DFT results

Calculations on Cu2NiPbO4 (P2/m) with r²SCAN (remark: not the ground state) yield a ρ of 7.290 g/cm^3, a mean nearest-neighbour (NN) spacing of 1.887 angstrom, a lattice constant a of 5.496 angstrom, a b lattice parameter of 3.286 angstrom, a length of lattice vector c of 6.070 angstrom and an angle between the a and c axes of the conventional cell of 108.3 °.
Calculations on HfTaPt₄ (Cmmm) with r²SCAN yield a ρ of 18.98 g/cm^3, a mean nearest-neighbour (NN) spacing of 2.753 angstrom, an average distance between Hf and its 10 nearest neighbours of 2.805 angstrom and an average distance between Ta and its 10 nearest neighbours of 2.800 angstrom.
With r²SCAN, we obtain for Na₂LiPO₄ (I4̄2m) a ρ of 2.528 g/cm^3, a mean nearest-neighbour (NN) spacing of 1.788 angstrom, a lattice constant a of 4.462 angstrom, a length of lattice vector c of 9.760 angstrom and a mean Li-site bond distance (CN = 4) of 2.088 angstrom.
As measured, unstrained Ag (Fm-3m) has a density of 10.5 g/cm³ (pure). Calculations on hcp Ag (P63/mmc) (+1% biaxial strain in the (11-20) plane) with r²SCAN yield a ρ of 10.24 g/cm^3, a mean nearest-neighbour (NN) spacing of 2.860 angstrom, a d_min(Ag–first shell) of 2.860 angstrom, a largest Ag–ligand distance in the first coordination shell of 2.943 angstrom and an ε⊥ (normal to the (112̄0) plane) of -0.908 %.
With r²SCAN, we obtain for MoSiC₂ (Pmn2₁) a ρ of 5.309 g/cm^3, a mean nearest-neighbour (NN) spacing of 1.918 angstrom, a lattice constant a of 3.079 angstrom, a b lattice parameter of 6.584 angstrom, a length of lattice vector c of 4.569 angstrom and a mean Mo-site bond distance (CN = 4) of 2.051 angstrom.
Calculations on SrLa₂TiO₆ (C2/m) with HSE yield a ρ of 5.838 g/cm^3, a mean nearest-neighbour (NN) spacing of 2.091 angstrom, a lattice constant a of 10.04 angstrom, a b lattice parameter of 5.801 angstrom, a length of lattice vector c of 5.845 angstrom and an angle between the a and c axes of the conventional cell of 121.7 °.
Calculations on ZnCo₂In (P4/mmm) with GGA-PBEsol yield a ρ of 9.553 g/cm^3, a mean nearest-neighbour (NN) spacing of 2.563 angstrom, a lattice constant a of 4.146 angstrom, a length of lattice vector c of 3.013 angstrom and a mean Co-site bond distance (CN = 12) of 2.686 angstrom.
With GGA-PBEsol, we obtain for YScCS (P63mc) a ρ of 4.419 g/cm^3, a mean nearest-neighbour (NN) spacing of 2.463 angstrom, a lattice constant a of 3.543 angstrom, a length of lattice vector c of 12.30 angstrom and a mean S-site bond distance (CN = 6) of 2.725 angstrom.
With r²SCAN, we obtain for ZnTi (P4/nmm) a ρ of 6.103 g/cm^3, a mean nearest-neighbour (NN) spacing of 2.696 angstrom, a lattice constant a of 2.866 angstrom, a length of lattice vector c of 7.505 angstrom and a mean Zn-site bond distance (CN = 12) of 2.752 angstrom.
Calculations on Bi₂ScO₄F (C2/m) with r²SCAN yield a ρ of 8.287 g/cm^3, a mean nearest-neighbour (NN) spacing of 2.228 angstrom, a lattice constant a of 10.53 angstrom, a b lattice parameter of 3.370 angstrom, a length of lattice vector c of 6.814 angstrom and an angle between the a and c axes of the conventional cell of 115.2 °.
With HSE, we obtain for HfTi₂C₃ (P3m1) a ρ of 6.154 g/cm^3, a mean nearest-neighbour (NN) spacing of 2.046 angstrom, a lattice constant a of 3.413 angstrom, a length of lattice vector c of 8.296 angstrom and a mean Ti-site bond distance (CN = 4) of 2.057 angstrom.
Calculations on Mo₄SnPb₃O₁₆ (R3) with HSE yield a ρ of 5.438 g/cm^3, a mean nearest-neighbour (NN) spacing of 1.841 angstrom, a lattice constant a of 10.68 angstrom, a length of lattice vector c of 12.79 angstrom, an average distance between Sn and its 3 nearest neighbours of 2.158 angstrom and an average distance between Pb and its 3 nearest neighbours of 2.335 angstrom.